First-principles data

* N1 V1 (P4/nmm): LDA (VWN) total density of states (TDOS) at E$_F$ 0.778 states/eV per atom, mean Fermi velocity ⟨v$_F$⟩ 4.523 10⁵ m/s